First-principles data

Y4RuCu3, (110) film, about 7 Å thick, with Zn for the outermost Cu | DFT-r2SCAN (remark: doubtful) | average DOS within approximately ±0.2 eV of the Fermi level 0.906 states/eV per atom
Mg15PTe16 (R3m) | PBEsol+SOC | calculated highest occupied to lowest unoccupied eigenvalue gap 0.411 eV
monoclinic Ni5As (C2/m) | PET-OMat-S (machine-learned potential) | Hill shear modulus 53.29 GPa | Hill Young's modulus E_H 145.2 GPa | Poisson's ratio (Hill) 0.363 | polycrystalline longitudinal elastic wave velocity v_l 5.248 km/s | polycrystalline transverse sound velocity 2.435 km/s | θ_D^el 363.4 K
rhombohedral ScAu4Zn2Al (R-3m), neutral Al on the Sc site, 32-atom host supercell | DFT-r2SCAN | mean outward relaxation of the nearest neighbours around the defect -0.012 angstrom | greatest distance moved by any host atom 0.176 angstrom